Calculated properties

Compound & Space group & Case & Functional & Remark & Result \\
\hline
Ti$_{3}$Rh$_{2}$In$_{3}$ & P$\bar{6}$2m, No. 189 & - & mBEEF & - & density of states within about 0.4 eV of the Fermi level 0.570 states/eV per atom \\
Cu2Cr3SbS8 & R-3m & neutral S-on-Cu antisite, 28-atom cell & r2SCAN+rVV10 & - & density of states within about 0.4 eV of the Fermi level 0.256 states/eV per atom; spin polarisation near the Fermi level 19.12 %; net spin moment of the cell 15.98 μB; largest spin moment on one atom 2.786 μB \\
CaMo6S8 & R-3 & Te substituting for S (next to 1 Ca and 3 Mo), 1 in 16 & r2SCAN+D3(BJ) & doubtful: the average over energy may be far from the value at the Fermi level itself, and can even change the other way & density of states within about 0.4 eV of the Fermi level 0.460 states/eV per atom \\
TiV$_{3}$O$_{8}$ & P1, No. 1 & tantalum substituting for vanadium ($\mathrm{Ta_{V}}$) (site 1 of 3), 1 in 9 & DFT (LDA) & - & density of states within about 0.4 eV of the Fermi level 0.399 states/eV per atom; spin polarisation near the Fermi level 85.73 %; net spin moment of the cell 9 μB; largest spin moment on one atom 1.215 μB \\
NbNiAl$_{2}$ & I$\bar{4}$m2, No. 119 & cadmium substituting for aluminum (CdAl) (site 2 of 2), 5.56% Cd & AM05 & - & density of states within about 0.4 eV of the Fermi level 0.804 states/eV per atom \\
ordered In$_{0.5}$Al$_{0.5}$S & I4/mcm, No. 140 & - & DFT-r2SCAN & - & density of states within about 0.4 eV of the Fermi level 0.084 states/eV per atom \\
ferric antimonate & Cmmm, No. 65 & - & DFT (LDA) & - & density of states within about 0.4 eV of the Fermi level 0.412 states/eV per atom; spin polarisation near the Fermi level -34.05 %; largest spin moment on one atom 3.762 μB \\
La$_{3}$Zn$_{2}$Sn$_{2}$ & Immm, No. 71 & neutral vacant zinc site (VZn), 35-atom cell & DFT-r2SCAN & - & density of states within about 0.4 eV of the Fermi level 0.784 states/eV per atom \\
TiCu$_{2}$ & P6/mmm, No. 191 & magnesium substituting for titanium (MgTi), 1 in 9 & vdW-DF3-opt1 & - & density of states within about 0.4 eV of the Fermi level 0.666 states/eV per atom \\
TaMoS3Se & P-3m1 & neutral Mo vacancy, 36-atom cell & rVV10 & - & density of states within about 0.4 eV of the Fermi level 0.403 states/eV per atom \\
Au4AgZn2Al & R-3m & neutral Au vacancy (8-fold site), 32-atom cell & HISS & - & density of states within about 0.4 eV of the Fermi level 0.230 states/eV per atom \\
Ti$_{6}$V$_{2}$CN$_{3}$ & Cm, No. 8 & tin substituting for titanium ($\mathrm{Sn_{Ti}}$) (site 1 of 6), 1 in 18 & DFT-r2SCAN & - & density of states within about 0.4 eV of the Fermi level 0.607 states/eV per atom \\
Pt$_{3}$AgCu$_{2}$Al$_{2}$ & Pmmm, No. 47 & neutral vacant aluminum site (VAl), 32-atom cell & DFT-HSE06 & - & density of states within about 0.4 eV of the Fermi level 0.204 states/eV per atom \\
MgLa$_{2}$Rh$_{4}$Si$_{3}$ & P$\bar{4}$m2, No. 115 & neutral rhodium-on-silicon antisite (RhSi) (5-fold site), 30-atom cell & r2SCAN+rVV10 & - & density of states within about 0.4 eV of the Fermi level 0.521 states/eV per atom \\
La$_{6}$BiSe$_{5}$ & C2/m, No. 12 & - & DFT-HSE06 & - & density of states within about 0.4 eV of the Fermi level 0.438 states/eV per atom \\
MgScRhZn & F$\bar{4}$3m, No. 216 & - & OFR2 & - & density of states within about 0.4 eV of the Fermi level 0.601 states/eV per atom \\